Relaxed structures from a DFT study of interstitial O near the interface of amorphous HfO2 on amorphous Al2O3

They can include metastable forms and reference structures, such as a clean host or a free molecule. Learned potentials proposed many of the starting structures, and made any amorphous part.

A periodic cell (Al52Hf40O159, charge +1, net moment 1 μB), relaxed in HSE06:
251
Lattice="11 0 0 0 11 0 0 0 23.3476" pbc="T T T"
Al 3.307 7.182 0.018
O 0.755 4.535 0.156
Hf 0.041 6.569 0.251
Hf 1.18 9.523 0.337
Hf 4.686 2.3 0.429
O 2.401 0.19 0.529
O 9.671 3.085 0.512
O 3.76 5.47 0.517
O 7.13 7.265 0.629
Hf 8.161 1.856 0.801
Hf 4.51 10.009 0.979
O 10.041 8.235 1.149
Hf 8.06 8.956 1.066
O 1.737 7.629 1.161
O 4.415 7.834 1.334
O 8.585 10.994 1.464
O 7.453 4.972 1.585
O 0.992 1.957 1.683
O 6.313 9.837 1.793
Hf 5.338 5.821 1.857
O 4.396 1.138 1.994
O 5.045 3.754 1.955
O 10.164 5.636 2.007
Hf 0.072 3.783 2.149
O 0.846 9.891 2.339
O 7.051 1.762 2.606
O 3.403 9.928 2.642
Hf 2.341 0.727 2.745
O 1.625 4.425 3.068
Hf 2.874 7.988 3.063
Hf 10.635 8.381 3.146
O 8.437 9.035 3.156
Hf 8.428 5.259 3.312
O 3.881 6.265 3.309
Hf 7.387 10.891 3.363
O 9.54 3.481 3.526
O 6.596 6.444 3.505
Hf 5.292 2.625 3.647
O 1.139 7.225 3.695
O 3.476 1.835 4.118
O 9.407 6.96 4.179
O 7.094 3.957 4.344
O 8.977 0.564 4.473
O 1.275 0.831 4.457
O 4.527 4.221 4.606
Hf 2.627 5.124 4.612
Hf 7.465 7.92 4.729
O 6.36 9.725 4.708
Hf 8.399 2.505 5.039
O 3.215 8.484 4.954
O 10.744 9.156 4.995
O 6.468 1.538 5.128
Hf 10.767 0.1 5.487
O 1.914 3.485 5.574
Hf 5.734 5.532 5.641
O 7.756 6.035 5.77
O 5.767 7.559 5.858
O 4.199 0.23 6.005
O 1.326 6.026 6.037
Hf 4.646 9.246 5.997
Hf 2.643 1.591 6.074
O 10.057 5.059 6.128
Hf 10.524 7.153 6.066
O 10.296 2.068 6.191
O 8.568 8.585 6.238
O 3.822 5.841 6.463
O 1.413 10.994 6.838
O 8.12 3.145 6.914
O 4.356 2.78 6.977
Hf 0.638 4.096 6.999
Hf 5.657 1.191 7.132
O 0.915 8.178 7.307
O 9.903 10.613 7.429
O 7.728 0.785 7.487
O 6.284 4.965 7.524
Hf 8.432 5.088 7.481
Hf 2.551 6.928 7.626
Hf 7.928 9.8 7.6
O 5.884 10.073 7.648
O 1.615 2.4 7.815
O 3.714 8.655 7.839
O 9.611 6.887 7.863
Hf 9.412 1.779 8.071
Hf 0.646 9.899 8.347
O 10.08 3.772 8.43
O 1.55 5.277 8.384
O 3.841 0.712 8.531
Hf 4.887 3.973 8.598
O 6.005 2.307 8.889
O 4.154 5.825 9.326
O 0.025 0.795 9.389
O 8.425 9.174 9.38
Hf 4.312 9.904 9.389
Hf 2.243 1.58 9.528
O 8.393 5.444 9.545
O 3.209 3.422 9.717
O 2.13 10.29 9.733
O 2.243 7.251 9.911
Hf 9.448 7.278 9.872
O 0.012 8.627 9.92
O 8.861 2.136 10.002
O 5.82 8.413 10.019
Hf 2.237 5.181 10.262
O 5.977 10.899 10.291
Hf 9.578 4.019 10.517
O 0.793 3.792 10.583
Hf 5.713 1.822 10.83
O 5.644 3.902 10.798
Hf 4.572 7.093 10.858
O 10.522 5.978 11.049
O 3.834 1.219 11.071
Hf 7.278 9.543 11.063
O 3.651 8.912 11.197
Hf 10.201 0.798 11.285
Hf 1.543 8.799 11.312
O 8.401 7.816 11.514
O 1.375 1.424 11.618
O 8.274 0.23 11.775
O 3.236 5.923 12.004
O 6.161 6.435 12.03
O 10.197 2.644 12.118
O 8.253 4.375 12.061
Al 6.525 4.685 12.067
O 0.029 10.101 12.096
Al 0.881 3.114 12.195
Al 2.891 0.883 12.511
O 6.494 2.03 12.7
Al 10.784 6.177 12.787
O 1.137 7.364 12.81
O 2.613 2.823 12.968
Al 7.496 7.28 12.977
O 6.844 9.051 12.994
O 0.747 4.64 13.188
O 2.174 10.355 13.212
Al 8.136 1.284 13.338
O 4.318 0.544 13.577
O 9.116 6.248 13.577
Al 2.783 6.599 13.621
O 9.831 0.697 13.714
O 3.169 3.694 13.765
Al 0.363 10.665 13.843
O 6.574 4.544 13.87
Al 8.367 4.519 14
O 3.589 8.173 13.984
Al 5.649 1.498 14.187
O 8.637 2.781 14.294
Al 3.625 9.97 14.293
O 7.035 0.431 14.533
O 4.374 5.85 14.519
O 0.949 1.341 14.71
O 6.764 7.302 14.744
Al 6.842 9.663 14.663
Al 10.226 2.135 14.891
Al 1.386 4.343 14.909
Al 4.903 7.503 15.042
Al 5.36 4.548 15.128
O 1.927 6.014 15.12
O 10.885 9.685 15.234
O 5.185 9.478 15.319
O 5.231 2.719 15.424
O 10.732 3.885 15.395
O 8.247 9.178 15.621
O 8.388 5.23 15.835
O 3.114 10.878 15.752
Al 8.184 7.318 15.923
Al 2.186 1.387 15.998
O 2.318 3.252 15.976
O 9.954 7.115 16.243
O 9.734 1.238 16.338
Al 9.326 10.443 16.351
Al 10.185 5.259 16.502
Al 0.049 8.484 16.527
O 4.247 7.334 16.695
O 5.814 4.865 16.873
Al 2.33 6.356 16.865
Al 4.325 10.342 17.035
Al 5.539 2.382 17.201
O 1.603 7.972 17.205
Al 7.583 4.687 17.346
O 0.746 5.527 17.324
O 5.358 0.702 17.45
O 7.275 2.868 17.362
O 7.302 7.182 17.486
O 8.02 0.031 17.571
Al 8.568 1.695 17.562
O 10.336 9.724 17.639
O 2.494 1.583 17.701
Al 2.538 3.413 17.794
Al 5.563 7.634 17.832
O 3.186 5.178 17.904
O 9.609 4.437 17.99
O 5.476 9.342 18.025
O 2.923 10.12 18.189
O 4.41 3.168 18.408
Al 4.892 4.978 18.465
Al 6.804 10.348 18.634
Al 2.086 8.72 18.727
O 1.163 3.559 18.936
Al 0.174 5.06 19.025
O 9.146 2.093 19.142
O 7.6 5.16 19.07
Al 2.67 0.554 19.241
O 5.274 6.585 19.174
Al 10.674 10.416 19.24
Al 7.985 7.034 19.262
O 0.844 0.678 19.524
O 9.699 6.949 19.514
O 7.609 8.94 19.452
Al 8.821 3.887 19.603
O 0.655 9.038 19.709
O 1.109 6.297 19.948
O 3.045 7.964 19.954
O 6.691 0.478 20.082
Al 0.977 2.34 20.201
O 2.737 2.035 20.261
O 5.342 4.457 20.272
Al 3.964 3.244 20.409
O 9.438 10.823 20.393
Al 8.257 1.314 20.526
Al 10.985 7.587 20.465
O 3.762 10.685 20.526
O 10.284 4.251 20.556
Al 2.681 6.348 20.785
O 7.833 3.076 20.856
Al 5.717 6.125 20.978
O 7.23 7.055 20.96
O 2.968 4.568 21.117
Al 3.97 8.931 21.148
Al 5.272 0.339 21.247
Al 7.235 8.795 21.162
O 5.055 2.277 21.43
O 5.648 9.425 21.521
Al 6.383 3.52 21.645
O 4.313 6.998 21.712
O 0.481 2.435 21.915
Al 9.525 10.664 22.138
O 0.062 8.1 22.177
O 8.461 1.046 22.304
Al 10.377 3.892 22.363
O 6.415 5.137 22.385
O 1.933 6.373 22.429
O 8.369 9.342 22.417
O 9.44 5.553 22.726
O 3.119 8.996 22.786
Al 2.503 4.593 22.896
O 0.064 10.972 22.884
O 5.154 0.414 23.026
O 2.823 2.829 23.223
Al 1.343 1.583 23.289
O 6.612 2.754 23.298
Al 7.779 5.739 23.345

A periodic cell (Al52Hf40O159), relaxed in HSE06:
251
Lattice="11 0 0 0 11 0 0 0 23.3476" pbc="T T T"
O 0.757 4.525 0.15
Hf 0.044 6.564 0.242
Hf 1.184 9.514 0.33
Hf 4.685 2.307 0.434
O 2.402 0.184 0.527
O 9.68 3.074 0.506
O 3.762 5.462 0.508
O 7.133 7.258 0.638
Hf 8.165 1.851 0.796
Hf 4.511 10 0.954
O 1.743 7.621 1.148
O 10.046 8.233 1.149
Hf 8.06 8.952 1.062
O 4.416 7.831 1.313
O 8.592 10.994 1.473
O 7.464 4.967 1.583
O 0.999 1.954 1.687
O 6.316 9.842 1.773
Hf 5.34 5.823 1.853
O 4.391 1.154 1.999
O 5.051 3.762 1.964
O 10.173 5.635 2.007
Hf 0.076 3.782 2.154
O 0.86 9.876 2.34
O 7.048 1.76 2.605
O 3.415 9.93 2.622
Hf 2.35 0.727 2.755
Hf 2.875 7.994 3.048
O 1.623 4.422 3.082
Hf 10.638 8.379 3.149
O 8.438 9.033 3.153
Hf 8.429 5.259 3.312
O 3.88 6.271 3.301
Hf 7.398 10.895 3.358
O 9.545 3.483 3.533
O 6.6 6.448 3.5
Hf 5.292 2.631 3.661
O 1.147 7.223 3.685
O 3.48 1.839 4.134
O 9.408 6.961 4.186
O 7.105 3.965 4.352
O 8.974 0.57 4.488
O 1.274 0.838 4.461
O 4.527 4.233 4.617
Hf 2.624 5.144 4.624
Hf 7.461 7.927 4.732
O 6.35 9.734 4.685
O 3.217 8.518 4.931
O 10.75 9.165 4.993
O 6.468 1.559 5.148
Hf 8.401 2.511 5.063
Hf 10.775 0.11 5.505
O 1.921 3.503 5.595
Hf 5.724 5.546 5.664
O 7.746 6.055 5.788
O 5.761 7.576 5.854
O 4.196 0.25 6.029
O 1.317 6.053 6.039
Hf 4.644 9.268 5.99
Hf 2.647 1.611 6.11
Hf 10.517 7.172 6.08
O 10.294 2.076 6.208
O 10.056 5.074 6.152
O 8.563 8.621 6.228
O 3.808 5.885 6.451
O 1.413 0.011 6.848
O 8.124 3.162 6.934
O 4.363 2.798 7.01
Hf 0.639 4.108 7.021
Hf 5.657 1.209 7.164
O 0.902 8.207 7.324
O 7.736 0.805 7.507
O 6.275 4.98 7.538
Hf 8.427 5.103 7.499
O 9.912 10.633 7.456
Hf 2.535 6.959 7.638
Hf 7.931 9.823 7.61
O 5.891 10.084 7.642
O 1.613 2.412 7.846
O 3.706 8.682 7.826
O 9.587 6.92 7.862
Hf 9.423 1.796 8.109
O 1.54 5.304 8.387
Hf 0.65 9.934 8.386
O 10.09 3.787 8.454
O 3.843 0.731 8.563
Hf 4.91 3.98 8.658
O 6.021 2.307 8.917
O 0.031 0.824 9.44
O 4.172 5.844 9.352
O 8.41 9.207 9.395
Hf 4.302 9.909 9.393
Hf 2.251 1.625 9.597
O 8.395 5.458 9.552
O 3.202 3.469 9.711
O 2.139 10.329 9.761
O 2.245 7.281 9.895
Hf 9.435 7.31 9.87
O 0.003 8.665 9.939
O 8.859 2.169 10.028
O 5.811 8.417 10.029
Hf 2.23 5.212 10.272
O 5.956 10.896 10.289
O 0.805 3.821 10.62
Hf 9.6 4.047 10.552
O 5.662 3.897 10.808
Hf 5.753 1.81 10.87
Hf 4.566 7.108 10.886
O 10.504 6.035 11.037
O 3.854 1.325 11.108
Hf 7.261 9.555 11.084
O 3.645 8.93 11.206
Hf 1.539 8.84 11.348
Hf 10.192 0.834 11.351
O 8.376 7.823 11.503
O 1.452 1.5 11.699
O 8.242 0.26 11.785
O 3.204 5.934 12.002
O 6.147 6.426 12.046
O 10.218 2.676 12.135
O 8.256 4.397 12.085
Al 6.518 4.678 12.098
O 0.051 10.145 12.116
Al 0.906 3.171 12.268
Al 2.964 0.843 12.566
O 6.483 2.042 12.75
Al 10.725 6.267 12.785
O 1.114 7.422 12.814
Al 7.49 7.273 12.985
O 6.854 9.034 13.014
O 0.593 4.77 13.171
O 2.186 10.32 13.246
O 4.536 0.216 13.374
Al 8.112 1.288 13.395
O 2.299 3.289 13.469
O 9.057 6.31 13.589
Al 2.742 6.569 13.622
O 9.823 0.701 13.697
O 3.101 2.166 13.814
O 6.567 4.513 13.893
Al 0.382 10.684 13.897
Al 8.364 4.511 14.016
O 3.622 8.1 13.968
Al 5.572 1.407 14.161
O 8.648 2.779 14.315
Al 3.692 9.889 14.255
O 4.337 5.742 14.502
O 7.022 0.413 14.574
O 6.746 7.238 14.742
Al 6.827 9.645 14.679
O 0.881 1.271 14.832
Al 1.4 4.281 14.818
Al 10.234 2.108 14.933
Al 4.908 7.396 15.033
Al 5.34 4.47 15.142
O 1.901 5.981 15.107
O 10.853 9.638 15.221
O 5.229 2.637 15.447
O 10.762 3.841 15.41
O 5.199 9.384 15.363
O 8.231 9.136 15.622
O 3.29 10.965 15.652
Al 2.373 1.526 15.788
O 8.403 5.196 15.832
Al 8.19 7.271 15.897
O 2.38 3.378 16.001
O 9.961 7.074 16.23
O 9.67 1.193 16.334
Al 9.307 10.399 16.36
Al 10.215 5.219 16.497
Al 0.049 8.446 16.511
O 4.248 7.241 16.683
O 5.815 4.832 16.87
Al 2.33 6.299 16.856
Al 4.352 10.324 16.992
Al 5.542 2.335 17.227
O 1.611 7.938 17.179
Al 7.589 4.669 17.345
O 7.27 2.845 17.384
O 0.745 5.516 17.355
O 5.408 0.648 17.544
O 7.307 7.149 17.47
O 2.581 1.588 17.585
Al 8.544 1.652 17.574
O 10.331 9.676 17.634
O 8.014 10.984 17.601
Al 2.535 3.403 17.782
Al 5.565 7.601 17.805
O 9.608 4.423 17.994
O 3.181 5.174 17.98
O 5.441 9.296 18.023
O 2.913 10.101 18.102
O 4.44 3.157 18.428
Al 4.903 4.965 18.468
Al 6.736 10.356 18.622
Al 2.098 8.706 18.688
O 1.155 3.522 18.933
Al 0.18 5.025 19.027
Al 2.687 0.56 19.123
O 9.141 2.073 19.145
O 7.598 5.145 19.073
O 5.306 6.573 19.171
Al 10.684 10.396 19.214
Al 7.961 7.037 19.259
O 0.862 0.665 19.449
O 7.551 8.933 19.449
O 9.669 6.989 19.531
Al 8.815 3.869 19.599
O 0.679 9.029 19.696
O 3.047 7.942 19.923
O 1.083 6.277 19.962
O 6.69 0.461 20.108
O 2.755 2.006 20.208
Al 0.996 2.296 20.185
O 5.342 4.455 20.288
Al 3.967 3.231 20.384
O 9.462 10.807 20.388
Al 8.256 1.295 20.526
Al 10.982 7.591 20.456
O 3.775 10.664 20.461
O 10.271 4.244 20.558
Al 2.674 6.327 20.759
O 7.827 3.059 20.858
Al 5.719 6.12 20.978
O 7.228 7.051 20.981
O 2.959 4.545 21.106
Al 3.961 8.923 21.118
Al 5.251 0.338 21.237
Al 7.214 8.796 21.161
O 5.045 2.275 21.428
Al 6.377 3.514 21.64
O 5.628 9.415 21.556
O 4.305 6.986 21.696
O 0.495 2.417 21.899
Al 9.535 10.646 22.129
O 0.068 8.105 22.174
O 8.476 1.033 22.304
Al 10.384 3.88 22.354
O 6.413 5.129 22.394
O 1.933 6.362 22.416
O 8.362 9.339 22.415
O 9.443 5.549 22.728
O 3.108 8.99 22.762
Al 2.504 4.586 22.883
O 0.064 10.966 22.889
O 5.128 0.423 23.017
O 2.821 2.823 23.223
Al 1.346 1.577 23.291
O 6.613 2.743 23.294
Al 7.781 5.737 23.34
Al 3.307 7.174 23.345

A periodic cell (Al52Hf40O159, charge -1, net moment 1 μB), relaxed in HSE06:
251
Lattice="11 0 0 0 11 0 0 0 23.3476" pbc="T T T"
Al 3.317 7.188 0.006
O 0.773 4.546 0.139
Hf 0.048 6.579 0.25
Hf 1.206 9.524 0.319
Hf 4.715 2.322 0.433
O 2.429 0.192 0.515
O 9.697 3.093 0.493
O 3.771 5.481 0.508
O 7.119 7.294 0.614
Hf 8.188 1.859 0.807
Hf 4.505 10.015 0.964
O 1.751 7.634 1.147
Hf 8.05 8.983 1.085
O 10.015 8.223 1.156
O 4.418 7.846 1.325
O 8.585 -0.001 1.468
O 7.464 5.003 1.554
O 1.011 1.964 1.667
O 6.293 9.857 1.82
Hf 5.34 5.843 1.856
O 4.392 1.165 1.995
O 5.058 3.777 1.95
O 10.175 5.636 1.99
Hf 0.074 3.788 2.134
O 0.841 9.891 2.316
O 7.032 1.772 2.578
O 3.398 9.938 2.624
Hf 2.344 0.739 2.746
O 1.62 4.447 3.051
Hf 2.858 8.002 3.069
Hf 10.611 8.419 3.152
O 8.398 9.056 3.172
Hf 8.419 5.266 3.28
O 3.863 6.279 3.306
Hf 7.33 10.914 3.403
O 9.522 3.475 3.476
O 6.591 6.466 3.481
Hf 5.277 2.632 3.649
O 1.11 7.255 3.678
O 3.459 1.844 4.116
O 9.365 6.962 4.157
O 7.085 3.983 4.31
O 8.949 0.59 4.44
O 1.248 0.845 4.433
O 4.505 4.228 4.616
Hf 2.603 5.129 4.623
Hf 7.42 7.925 4.736
O 6.386 9.752 4.811
O 3.174 8.53 4.949
Hf 8.361 2.526 5.017
O 10.692 9.199 4.979
O 6.444 1.537 5.071
Hf 10.722 0.147 5.469
O 1.888 3.474 5.541
Hf 5.67 5.539 5.69
O 7.679 6.059 5.814
O 5.707 7.575 5.846
O 4.176 0.226 5.978
O 1.249 6.012 6.021
Hf 2.617 1.588 6.088
O 9.977 5.037 6.066
Hf 10.433 7.126 6.051
Hf 4.562 9.235 6.098
O 10.235 2.106 6.169
O 8.558 8.535 6.248
O 3.755 5.896 6.425
O 1.348 0.003 6.811
O 8.034 3.156 6.878
O 4.295 2.788 6.998
Hf 0.573 4.059 6.954
Hf 5.557 1.177 7.223
O 0.826 8.174 7.276
O 9.808 10.638 7.377
O 7.62 0.804 7.47
Hf 8.37 5.073 7.478
Hf 7.841 9.817 7.536
O 6.189 4.93 7.554
Hf 2.441 6.915 7.633
O 5.803 10.07 7.713
O 1.564 2.385 7.787
O 9.594 6.826 7.853
O 3.632 8.632 7.895
Hf 9.294 1.813 8.087
O 1.634 5.125 8.313
Hf 0.536 9.894 8.29
O 3.724 0.647 8.443
O 10.045 3.807 8.388
Hf 4.805 3.94 8.678
O 5.774 2.235 9.018
O 8.255 9.17 9.31
O 10.897 0.811 9.361
O 4.088 5.833 9.371
Hf 2.155 1.504 9.508
O 8.268 5.478 9.518
Hf 4.227 9.953 9.527
O 1.998 10.23 9.683
O 8.508 2.376 9.79
O 3.121 3.356 9.821
O 1.902 7.149 9.756
Hf 9.304 7.303 9.843
O 10.796 8.795 9.909
O 5.725 8.462 10.097
Hf 2.13 5.148 10.269
O 5.909 10.96 10.398
Hf 9.431 4.003 10.476
O 0.588 3.942 10.657
O 5.594 3.94 10.848
Hf 4.625 7.017 10.902
O 3.616 0.939 10.985
O 10.423 6.193 11.043
Hf 5.467 1.844 11.054
O 3.484 8.743 11.141
Hf 7.244 9.615 11.09
Hf 1.433 8.609 11.184
Hf 10.409 0.546 11.344
O 1.282 1.556 11.498
O 8.272 7.838 11.471
O 8.484 0.108 11.74
O 9.951 2.485 11.912
O 3.14 5.965 11.971
O 8.291 4.519 12.106
Al 6.54 4.64 12.125
O 6.146 6.402 12.089
Al 0.588 3.181 12.257
O 0.32 10.016 12.261
Al 2.766 1.402 12.584
O 6.839 2.079 12.554
Al 10.65 6.291 12.795
O 1.114 7.363 12.841
O 4.381 2.126 12.999
Al 7.468 7.315 13.007
O 6.869 9.071 13.035
Al 8.428 1.447 13.21
O 0.274 4.711 13.231
O 5.034 0.089 13.371
O 1.943 2.936 13.378
O 2.375 10.847 13.435
O 9.019 6.437 13.641
Al 2.759 6.642 13.623
O 10.127 0.79 13.653
O 6.617 4.462 13.913
Al 5.825 1.611 14.026
Al 8.429 4.561 14.014
O 3.606 8.23 14
Al 0.589 10.733 14.026
Al 3.8 10.072 14.236
O 8.879 2.866 14.287
O 7.298 0.575 14.498
O 4.396 5.828 14.459
Al 6.917 9.844 14.632
Al 1.485 4.115 14.713
O 6.765 7.207 14.751
O 1.96 5.859 15.048
Al 4.957 7.498 15.009
Al 10.366 2.111 15.052
Al 5.371 4.524 15.144
O 0.944 1.175 15.184
O 10.933 9.618 15.228
O 5.315 9.454 15.367
O 5.362 2.68 15.46
O 10.949 3.762 15.575
O 8.272 9.171 15.582
O 3.505 0.102 15.7
O 8.503 5.176 15.824
Al 8.253 7.291 15.834
Al 2.413 1.462 16.026
O 2.574 3.298 15.958
O 10.021 7.074 16.229
O 9.647 1.179 16.341
Al 9.335 10.396 16.376
Al 10.317 5.207 16.499
Al 0.098 8.444 16.517
O 4.307 7.291 16.658
Al 2.382 6.294 16.797
O 5.878 4.891 16.868
Al 4.473 10.35 17.019
O 1.684 7.948 17.141
Al 5.611 2.349 17.22
Al 7.649 4.711 17.333
O 7.328 2.883 17.417
O 0.824 5.55 17.375
O 7.393 7.161 17.449
O 5.503 0.672 17.627
Al 8.558 1.647 17.594
O 10.377 9.679 17.642
O 8.06 10.97 17.641
O 2.637 1.624 17.741
Al 2.622 3.452 17.771
Al 5.643 7.602 17.77
O 3.259 5.201 17.931
O 9.692 4.459 18.019
O 5.509 9.294 18.042
O 2.982 10.13 18.101
O 4.497 3.182 18.425
Al 4.971 4.983 18.462
Al 2.172 8.711 18.657
Al 6.785 10.362 18.661
O 1.251 3.556 18.95
Al 0.244 5.041 19.032
O 7.657 5.167 19.069
Al 2.745 0.548 19.208
O 9.193 2.081 19.15
O 5.374 6.595 19.158
Al 10.736 10.402 19.222
Al 8.013 7.054 19.259
O 0.909 0.67 19.487
O 7.594 8.932 19.475
Al 8.87 3.886 19.59
O 9.713 7.035 19.556
O 0.754 9.04 19.679
O 3.104 7.949 19.911
O 1.127 6.297 19.971
O 6.749 0.462 20.147
Al 1.052 2.318 20.191
O 2.799 2.001 20.297
O 5.384 4.469 20.278
Al 4.009 3.241 20.389
O 9.51 10.809 20.398
Al 8.312 1.311 20.538
Al 0.039 7.621 20.461
O 3.83 10.659 20.484
O 10.323 4.261 20.557
Al 2.715 6.345 20.764
O 7.881 3.081 20.859
Al 5.756 6.131 20.971
O 7.276 7.046 20.999
O 3.006 4.565 21.108
Al 4.012 8.912 21.125
Al 7.258 8.789 21.184
Al 5.307 0.341 21.26
O 5.097 2.284 21.427
Al 6.423 3.524 21.638
O 5.672 9.415 21.573
O 4.34 6.999 21.697
O 0.521 2.435 21.897
Al 9.564 10.653 22.14
O 0.105 8.145 22.183
O 8.518 1.049 22.311
Al 10.405 3.896 22.347
O 6.425 5.136 22.389
O 1.956 6.381 22.411
O 8.392 9.353 22.432
O 9.456 5.575 22.717
O 3.135 8.997 22.759
Al 2.523 4.601 22.88
O 0.094 10.988 22.891
O 5.166 0.43 23.033
O 2.85 2.84 23.224
Al 1.373 1.587 23.278
O 6.646 2.754 23.292
Al 7.786 5.782 23.314
